First-principles data

At the DFT (PBEsol) level, a thin (110)-oriented layer of WTiO4 (t_film ≈ 7 Å, surface ∥ parent {100}_tet, Se replacing the outermost O) shows a theoretical Eg^dir of 0.267 eV.